Calculated properties

Task: estimate the rev-vdW-DF2 result for HgI2NP in Amm2 (remark: doubtful).
Answer: directionally averaged hole effective mass (harmonic mean) 0.734 m_e

Q: What does DFT-LDA give for F12HfWZr2 in R-3m (uniaxial [1-100] strain of -1.5%)?
A: The average volume per atom is 16.5 Å^3/atom.

Q: What does DFT (PBEsol) give for Al2CoCu in P4/mmm?
A: The elastic modulus C13 is 135.2 GPa, the elastic modulus C33 is 184.2 GPa, the elastic modulus C44 is 124.0 GPa, the Poisson's ratio (Voigt–Reuss–Hill average) is 0.288, the longitudinal sound velocity v_l (polycrystalline) is 6.572 km/s and the polycrystalline transverse sound velocity is 3.587 km/s.

Task: estimate the SevenNet-l3i5 (machine-learned potential) result for NiRhCo2 in P3m1.
Answer: average volume per atom 11.9 Å^3/atom

Task: estimate the DFT (PBEsol) result for F6InKNa2 in Fm-3m.
Answer: average volume per atom 18.2 Å^3/atom

Task: estimate the DFT (PBEsol) result for SnO2 in P6222.
Answer: electron band mass 0.36 m_e
Experimentally, SnO2 (P42/mnm) has an electron mass of 0.3 m_e (density-of-states).

Task: estimate the DFT-LDA result for Al3PAsSb in P3m1 (-1.5% biaxial strain in the (0001) plane).
Answer: energy relative to the unstrained structure 5.159 meV atom⁻¹ and mean in-plane stress σ_∥ (positive = tensile) -2.372 GPa

Task: estimate the rigid-ion Morse (force field) result for octalithium silicate (Li8SiO6) in P63cm (applied [11-20]–[1-100] shear of +4.5%).
Answer: energy relative to the unstrained structure 2.362 meV atom⁻¹ and tangential stress 1.816 GPa

Task: estimate the r2SCAN meta-GGA result for D0a NbNi3 (-1.2% equibiaxial strain in (010)).
Answer: longest Ni–X distance (X = first-shell neighbor) 2.667 Å and lattice strain Δd/d_0 of the (010) planes 1.001 %

Task: estimate the DFT-LDA result for CoGeIrSi in P21 (uniaxial [001] strain of +1%) (remark: doubtful: the average over energy may be far from the value at the Fermi level itself, and can even change the other way).
Answer: mean density of states in a window of roughly ±0.2 eV centred on E_F 0.350 states/eV per atom

Task: estimate the PET-MAD-S 1.6 (machine-learned potential) result for AuLuSSe in I41md.
Answer: average volume per atom 22.4 Å^3/atom

Task: estimate the PET-OMat-S (machine-learned potential) result for AlMo in Cmme.
Answer: E_form -0.01 eV atom⁻¹